We ran HSE06 on CaLa2TiO6 (space group R3, #146) and found that its theoretical smallest direct gap is 5.272 eV.

We ran GW (G0W0 from HSE06) on NaPt2Se3 (space group R-3m, #166) and found that its theoretical smallest direct gap is 1.750 eV.

When YGaF6 (space group R-3, #148) (at the lattice parameters of InGaF6) is calculated with HSE06, the theoretical smallest direct gap is 9.572 eV.

We ran HSE06 on RbMgAgTe2 (space group I-4m2, #119) (at the lattice parameters of CsMgAgTe2) and found that its theoretical smallest direct gap is 2.227 eV.

We ran r²SCAN on Ba2Cu3AgO4 (space group C2/m) (at 1.5 GPa) and found that its theoretical smallest direct gap is 1.904 eV.

When NaInSnF6 (space group P312) (+1% biaxial strain in the (0001) plane, other dimensions held) is calculated with HSE06, the theoretical smallest direct gap is 4.725 eV, the energy relative to the unstrained cell is 0.700 meV/atom and the mean in-plane stress, positive in tension is 0.565 GPa.

When SnSi3 (space group Pmmn, #59) (at the lattice parameters of GeSi3) is calculated with SCAN, the theoretical smallest direct gap is 0.391 eV.

We ran HSE06 on Sc2InN3 (space group Immm) (+3% uniaxial strain along [100], other dimensions held) and found that its theoretical smallest direct gap is 2.877 eV.